DFT results

α-Al2O3 in R-3c / r2SCAN meta-GGA / net magnetic moment μ: 0.00 Bohr magnetons per atom